{"compound": "gaseous CH2SH", "system": "name: sulfanylmethyl radical", "method": "ωB97M-V//ωB97X-D3(BJ)", "remark": "not checked against measurements", "ionisation energy (vertical) [eV]": 7.60, "vertical photodetachment energy of the anion [eV]": 1.28}
{"compound": "the reaction Ta(CH3)Br4* + H* → TaBr4* + CH4* on Al-terminated Al3Ta(110)", "method": "harmonic transition-state theory on rev-vdW-DF2", "remark": "this method missed its lab check on barriers; a lower minimum lies just before the saddle", "log10 of the forward rate constant in s⁻¹ at 200 °C, per site at unit coverages": 7.5, "log10 of the forward rate constant in s⁻¹ at 300 °C, per site at unit coverages": 8.4, "log10 of the forward rate constant in s⁻¹ at 400 °C, per site at unit coverages": 9.1}
{"compound": "the reaction Rh(cod)(Cp)* → Rh(cyclo[CCHCHCHCH])(cod)* + H* on Rh(111)", "system": "cod: 1,5-cyclooctadiene", "method": "RPBE//rev-vdW-DF2", "remark": "this method puts whole depositions too far uphill", "energy change of the surface reaction, each species adsorbed on its own [eV]": -1.05}
{"compound": "gaseous Sn(CF3)", "system": "name: (trifluoromethyl)tin", "method": "B2GP-PLYP-D3(BJ)//ωB97X-D3(BJ)", "remark": "not checked against measurements", "ionisation energy (vertical) [eV]": 7.78, "adiabatic ionization energy (AIE) [eV]": 7.69, "vertical electron affinity [eV]": 1.53, "adiabatic electron affinity (AEA) [eV]": 1.64, "vertical photodetachment energy of the anion [eV]": 1.71}
{"compound": "CHNH₂* → CNH₂* + H* on Ni(111)", "method": "harmonic transition-state theory on optB88-vdW//rev-vdW-DF2", "remark": "the same calculation in rev-vdW-DF2 missed its lab check on barriers", "log10 of the rate constant of the forward reaction in s⁻¹ at 200 °C": 13.0, "log10 of the rate constant of the forward reaction in s⁻¹ at 300 °C": 13.1, "log10 of the rate constant of the forward reaction in s⁻¹ at 400 °C": 13.1, "lg(k_rev/s⁻¹) at 300 °C, site-normalised, unit coverages": 5.4}
{"compound": "amorphous TiO₂ with 4.1 OH/nm²", "system": "reaction [C4H9S]* + Ru(EtCp)2 → EtCp* + [C4H9S]Ru(EtCp) (Ru(EtCp)2 = bis(ethylcyclopentadienyl)ruthenium) at a full inhibitor layer of butanethiol (bound by BuSH + OH* → C4H9S* + H2O; 2.7 per nm²), less one molecule per cell,, 1.46 nm² supercell, gas pressure 10 Pa", "method": "transition-state theory on optB88-vdW//r²SCAN+rVV10", "remark": "not checked against measurements; a higher saddle may lie on the way; from a constrained structure, not a true saddle; one patch of a glass that a learned potential made; the constraint may raise the top; the products lie above the transition state; with estimated vibrations", "log₁₀ of the net reaction rate per surface site (s⁻¹) at 150 °C, side reactions ignored": -13.6, "log₁₀ of the net reaction rate per surface site (s⁻¹) at 250 °C, side reactions ignored": -11.2, "log₁₀ of the net reaction rate per surface site (s⁻¹) at 350 °C, side reactions ignored": -9.7}
{"compound": "interstitial O atom at the Σ11 (113)[11̄0] symmetric tilt boundary of fluorite-structured CoSi₂", "system": "one segregated atom for every 0.94 nm² of boundary", "method": "r2SCAN meta-GGA", "remark": "not checked against measurements; the host has moments that may be an artifact; the fracture surfaces are metastable", "Rice-Wang change in work of separation per solute atom, solute at its most stable site on either fracture surface (negative if embrittling) [eV]": -1.75, "areal change in separation energy caused by the solute, for the most favorable site on either fracture surface [J/m2]": -0.30, "solute segregation energy to the free surface of CoSi₂, interstitial bulk reference, most favourable site on either fracture surface (negative favours segregation) [eV]": -2.91}
{"compound": "anatase polymorph of TiO₂ doped substitutionally with 2 Y (for Ti) and interstitially with 2 H per 8 formula units", "system": "most stable of the configurations tested, unstressed", "method": "DFT (PBEsol)", "remark": "the same calculation in r2SCAN+rVV10 missed its lab check; the anatase cell is partly reconstructed; these methods wrongly put other TiO2 phases below rutile", "total energy referenced to the rutile polymorph [meV per formula unit]": -83.3}
{"compound": "the gas-phase protolysis Rh(cod)Cp + HCOOH → Rh(HCOO)(cod) + CpH", "system": "cod: 1,5-cyclooctadiene", "method": "ωB97X-D3(BJ)", "ΔS_rxn at 298 K and 1 bar [J/(mol K)]": 4.0, "ZPE correction to ΔH_rxn [kJ mol⁻¹]": -3.3}
{"compound": "Mo(110), with half a layer of O in threefold hollows (2×1)", "system": "etch step HF(g) → F (on 2 Mo) + H (on 1 O) (HF splitting its H-F bond, starting over Mo and O), 1.12 nm² cell", "method": "r²SCAN+rVV10", "transition-state Bader charge of the reacting Mo atom [e]": 0.43, "transition-state Bader charge of the reacting O atom [e]": -1.18, "transition-state Bader charge of the reacting F atom [e]": -0.73, "transition-state Bader charge of the reacting H atom [e]": 0.69}
{"compound": "InGaZnO₄ in a low-density amorphous state at 4.75 g/cm³", "system": "O atom (bonded to 1 Ga and 2 Zn; 3.21 Å from the defect) at interstitial H (charge +1; as a hydroxyl; nearest metals Zn at 2.3 Å, Zn at 2.4 Å, In at 2.6 Å, Zn at 2.7 Å and Ga at 2.9 Å)", "method": "LAK on r²SCAN geometries", "remark": "such values missed their lab check; a learned potential made the glass; the sign means little, as η is near 1", "NQCC C_Q for ¹⁷O [MHz]": -4.56}
{"compound": "step SiF₃(OSi(OSiH₃)₃) + H₂O → SiF₃(OH) + Si(OH)(OSiH₃)₃ in aqueous medium", "system": "in pure water, 1 M undissociated molecules, continuum solvation only", "method": "LC-ωPBE-D3(BJ)/SMD//B3LYP-D4", "remark": "checked against only a few measurements", "G(products) − G(reactants) at 25 °C [kJ mol⁻¹]": -1.3}
{"compound": "non-crystalline HfO₂ with an areal fluorine density of 6.7 atoms nm⁻²", "system": "reaction BuSH → SBu* + H* (by S-H scission; BuSH = butanethiol), 1.19 nm² supercell", "method": "optB88-vdW//r²SCAN+rVV10", "remark": "r2SCAN+rVV10 missed its lab check on barriers; includes a rearrangement of the surface; one patch of a glass that a learned potential made; the slab has a lower form", "activation energy from the adsorbed state [eV]": 0.88}
{"compound": "amorphous mixed oxide of indium, gallium and zinc in the atomic proportions 1:1:4", "system": "O atom (bonded to 4 Zn; 3.91 Å from the defect) at an O vacancy (charge +2; the missing O was bonded to 4 Zn; nearest metals Zn at 2.0 Å, Zn at 2.1 Å, Zn at 2.2 Å, Zn at 2.8 Å and Zn at 3.3 Å)", "method": "r2SCAN meta-GGA", "remark": "not checked against measurements; a learned potential made the glass; without the cell's charged background, about 0.2 eV higher per unit of positive charge; with the core hole its sign may differ", "initial-state O 1s core-level binding energy shift relative to the O average in the defect-free film [eV]": -0.36, "change in the atom's initial-state O 1s binding energy on introducing the defect [eV]": 0.23}
{"compound": "2D Ga₂S₃ monolayer of the α-In₂Se₃ structure type", "system": "uniform polarization reversal at fixed lattice", "method": "DFT-LDA", "remark": "not checked against measurements", "switching barrier [meV per 5-atom cell]": 127.86}
{"compound": "otherwise H-covered Si(001)-(2×1) with SB steps (rebonded)", "system": "reaction GeH4(g) → GeH3* + H* (dissociative adsorption) at two neighbouring rebonded atoms at a step's foot (bare Ge and bare Ge), 4.73 nm² surface cell", "method": "transition-state theory on rev-vdW-DF2//r²SCAN+rVV10", "remark": "r2SCAN+rVV10 missed its lab check on barriers", "log10 k (s⁻¹) for barrier crossing from the adsorbed state, 1000 °C": 11.4}
{"compound": "hydroxylated rutile SnO₂ (110) surface with terminal and bridging OH densities of 4.7 and 4.7 nm⁻² respectively", "system": "reaction O-H* + InEt3 → O-InEt2* + C2H6 (first ligand exchange), 1.29 nm² surface cell", "method": "RPBE//r²SCAN+rVV10", "remark": "not checked against measurements; sensitive to the slab's thickness", "overall reaction energy at the best site found, separated reactants to separated products [eV]": -1.33}
{"compound": "C54 titanium disilicide", "space_group": "No. 70", "system": "Hf_Ti", "method": "DFT (PBEsol)", "remark": "not checked against measurements", "P_min, lowest principal value of the elastic dipole tensor P_ij (P > 0 for expansion) [eV]": 5.0, "intermediate principal elastic dipole component (sign convention: positive = expansive) [eV]": 6.3, "maximum eigenvalue of the elastic dipole tensor P_ij (positive = expansive) [eV]": 6.7}
{"compound": "the Si adatom on Ru/Si-terminated Pnma Ru2Si(010)", "system": "ideal cut", "method": "DFT (PBEsol)", "remark": "the same calculation in r2SCAN missed its lab check on pure metals' adatoms; this ideal face wouldn't be stable in equilibrium", "migration energy E_m for motion along [100] [eV]": 0.58, "barrier height for migration crosswise to [100] [eV]": 1.60}
{"compound": "gaseous Ru(CO)3(N2)", "system": "name: tricarbonyl(dinitrogen)ruthenium", "method": "ωB97X-D3(BJ)", "center-to-ligand d_min(Ru–C) [angstrom]": 1.871, "longest center-to-ligand Ru–C distance [angstrom]": 1.918, "distance from central Ru to ligand N [angstrom]": 2.071, "smallest C–Ru–C valence angle [degrees]": 89, "max. bond angle C-Ru-C [degrees]": 143, "minimum bond angle θ(C–Ru–N) [degrees]": 93}
{"compound": "a 5-atom Ni cluster on hydroxylated α-Al2O3(0001), with 15.3 bridging OH per nm²", "system": "lowest form found, unreacted with the surface", "method": "r²SCAN+rVV10", "remark": "this method missed its lab check; may include a change of the surface itself; a much lower form may have been missed", "energy required to detach a single atom from the cluster onto the bare surface as an isolated adatom [eV]": 2.13}
{"compound": "Si₃₀C₁₀O₅₅H₃₀ supercell representing OSG (SiCOH) with 1 terminal methyl per 3 Si", "system": "one H2O molecule, single-cell bottleneck in a ring containing 10 silicon and 10 oxygen atoms, center-to-nearest-atom distance 2.58 Å in the pristine glass, closest approach 1.86 Å between H and O", "method": "r²SCAN+rVV10", "remark": "the glass is a bond-switching model", "hop length d over the migration barrier [angstrom]": 3.3, "maximum net host-atom displacement Δr_max for the jump [angstrom]": 0.4, "migration energy E_m for that individual jump from its shallower side, computed with coarser settings [eV]": 0.13, "migration energy E_m for that individual jump from its deeper side, computed with coarser settings [eV]": 0.28}
{"compound": "aqueous [TiF(OH)(H₂O)₄]²⁺ ion", "system": "six-coordinate octahedral, total spin 0", "method": "ωB97M-V/SMD//B3LYP-D4 with no outer waters", "energy of the highest occupied molecular orbital [eV]": -12.784, "LUMO energy level (E_LUMO, potentially a diffuse state) [eV]": -1.007, "continuum solvation energy [kJ mol⁻¹]": -1003.4, "dipole moment (origin at the center of mass) [D]": 13.27}
{"compound": "near-interfacial V_O in an amorphous Al₂O₃/InGaZn₄O₇ bilayer, both layers amorphous", "system": "distance to interface 1 = 6.4 Å, in a-InGaZn₄O₇, nearest neighbors 1 × Ga, 1 × In, 2 × Zn", "method": "r2SCAN meta-GGA", "remark": "one site in one model; shallow levels aren't counted; a lower structure may be missing", "thermodynamically stable charge state with E_F at the valence band maximum of amorphous InGaZn₄O₇ [e]": 2, "stable charge state with the Fermi level at the conduction band minimum of a-InGaZn₄O₇ [e]": 0.00}